Task: estimate the AMSET (on r²SCAN's bands) result for BaYCuTe3 (Cmcm).
Answer: electron mobility in the photodiode 27.0 cm²/Vs and hole drift mobility in the photodiode 36.4 cm²/Vs

Q: What does AMSET (on r²SCAN's bands) give for orthorhombic BaMgTe2O7 (Ama2)?
A: The electron mobility in the photodiode is 7.9 cm²/Vs and the hole drift mobility in the photodiode is 2.8 cm²/Vs.

Task: estimate the AMSET (on r²SCAN's bands) result for orthorhombic BaCuScTe3 (Cmcm) (wavelength: 405, thickness: 500, diameter: 20, bias: 1.2, gap: HSE06, bands: semilocal).
Answer: electron mobility in the photodiode 27.6 cm²/Vs and hole drift mobility in the photodiode 71.0 cm²/Vs

Q: What does AMSET (on r²SCAN's bands) give for tetragonal ordered Mg0.25Zn0.75Te (I-42m)?
A: The electron mobility in the photodiode is 439.7 cm²/Vs and the hole drift mobility in the photodiode is 59.8 cm²/Vs.

Q: What does AMSET (on r²SCAN's bands) give for monoclinic Hg3HfSe2Cl6 (P21/c)?
A: The electron mobility in the photodiode is 4.3 cm²/Vs and the hole drift mobility in the photodiode is 1.1 cm²/Vs.

Task: estimate the AMSET (on r²SCAN's bands) result for zircon-type ScAsO4 (I41/amd).
Answer: electron mobility in the photodiode 60.7 cm²/Vs and hole drift mobility in the photodiode 6.4 cm²/Vs

Task: estimate the AMSET (on r²SCAN's bands) result for monoclinic ordered Ba0.5Sr0.5CeO3 (P21/m).
Answer: electron mobility in the photodiode 0.2 cm²/Vs and hole drift mobility in the photodiode 8.4 cm²/Vs

Task: estimate the AMSET (on HSE06's bands) result for Rb2WSe4 (Pnma).
Answer: electron mobility in the photodiode 6.5 cm²/Vs and hole drift mobility in the photodiode 5.2 cm²/Vs

Q: What does AMSET (on r²SCAN's bands) give for Cs5AgTi6Se27 (P31c)?
A: The electron mobility in the photodiode is 7.4 cm²/Vs and the hole drift mobility in the photodiode is 3.0 cm²/Vs.